Calculated properties

rhombohedral YOF (R3̄m, #166), boron substitutional on fluorine | HSE06 hybrid DFT | nearest-neighbour B–Y distance, charge state -4: 2.20 angstrom | distance of the B atom from the lattice site, charge -4: 0.01 angstrom